Sr2OI2 in Cmmm by MACE-MPA-0+D3(BJ) (machine-learned potential) => lowest Γ-point phonon frequency excluding acoustic modes (imaginary reported as negative) -27.40 cm⁻¹
ordered MoS1.5Se0.5 in P-3m1, trigonal, shear strain of +4.5% between the [1-100] and [11-20] directions by GFN1-xTB (tight binding) => hole eff. mass (directional harmonic avg.) 1.090 m_e, strain energy per atom 6.028 meV atom⁻¹, shear stress component 2.321 GPa
Cd5HgS6 in Cm, monoclinic, +1.5% (001) biaxial strain by PBEsol => lattice parameter along the a axis 21.77 Å, b 4.197 Å, unit-cell parameter c 7.076 Å, density ρ 5.218 g/cm³, average nearest-neighbor distance 2.537 Å, min. Cd–1NN distance 2.533 Å
Ga3PAs2 in I-4m2 by r2SCAN+rVV10 => Hill shear modulus 50.52 GPa, Hill-averaged Young's modulus 124.9 GPa, elastic stiffness c11 154.4 GPa, elastic stiffness c12 29.12 GPa, elastic stiffness c13 54.86 GPa
SnC2O6 in C2, monoclinic by LDA => hole eff. mass (directional harmonic avg.) 2.027 m_e
Ti6GaBSb in P-6, at 12 GPa by PBEsol => D(E) averaged from about 0.2 eV below to about 0.2 eV above E_F 0.627 states/eV per atom
W2CoNi in P4/mmm, tetragonal, in the Fe2CoNi lattice by PBE (remark: doubtful) => ⟨v_F⟩ 2.769 10⁵ m/s
LiMgPtSn in F-43m, cubic by PBEsol => lowest Γ-point phonon frequency excluding acoustic modes (imaginary reported as negative) 120.3 cm⁻¹